Simulation summary

## monoclinic Mo6 Ta2 W1 (C2/m, No. 12), -1% [001] uniaxial strain
PBEsol results
volume: 15.7 Å³ per atom

## CoNi3 (P4/nmm)
EAM (force field) results
volume: 11.0 Å³ per atom